First-principles data

transition-state theory on r²SCAN+rVV10 gives the reaction [C5H13O2Si]* + Ru(PhEt)(Et-chd) → [C5H13O2Si]Ru(PhEt)* + Et-chd (Ru(PhEt)(Et-chd) = (1-ethyl-1,4-cyclohexadiene)(ethylbenzene)ruthenium) at a full inhibitor layer of trimethoxy(propyl)silane (bound by Si(nPr)(OMe)3 + H* → SiC5H13O2* + CH4O; 2.8 per nm²) on amorphous SiO2 with 4.1 OH per nm² (1.45 nm² cell, gas at 10 Pa) (remark: not checked against measurements; crowded by its periodic images; from a constrained structure, not a true saddle; one patch of a glass that a learned potential made; the constraint may raise the top; the slab has a lower form; the true top may be higher; with estimated vibrations) a log10(net TOF / s⁻¹) at 150 °C, without competing reactions of -31.8, a log10(net TOF / s⁻¹) at 250 °C, without competing reactions of -26.1 and a log10(net TOF / s⁻¹) at 350 °C, without competing reactions of -22.3.